Sn2VF8 (C2/m, no. 12) / r²SCAN+U+rVV10 / spin splitting between the valence band edges: 0.32 eV / E_CBM(opposite spin) − E_CBM: 0.72 eV
VH2P3O10 (P2_1/c, no. 14) / r²SCAN+U / spin splitting between the valence band edges: 2.17 eV / E_CBM(opposite spin) − E_CBM: 1.28 eV